Crystal; Space group; System; Functional; Isotropic ¹⁴N hyperfine coupling a [MHz]; Axial ¹⁴N hyperfine coupling b (A∥ = a + 2b) [MHz]; Quadrupole coupling eQVzz/h of ¹⁴N [MHz]; Net spin on the atom (in its Voronoi cell) [electrons]
wurtzite AlN; P63mc; Ga on Al's site next to Li on Al's site, charge +1, spin 3/2, about Cs symmetry, nucleus: N with 2 Al at 1.89 Å, 1 Ga at 1.96 Å and 1 Li at 2.08 Å, 3.48 Å from the atom with the most spin; PBEsol on HSE06 geometries; 4.29; 7.78; 3.19; 0.543
gallium mononitride; -; manganese–oxygen defect pair (MnGa–ON), charge 0, spin 5/2, about Cs symmetry, nucleus: N with 3 Ga at 1.90 to 1.92 Å and 1 Mn at 2.05 Å, 2.05 Å from the atom with the most spin, mean of 3 alike; PBEsol on HSE06 geometries; 0.86; 0.40; -1.24; 0.093